Calculated properties

Ca3Al2O6 (C3A) (I4/mmm)
functional: r2SCANh
calculated band gap: 4.08 eV

BaCa2(AsO4)2 (R-3)
functional: r2SCAN
calculated band gap: 4.84 eV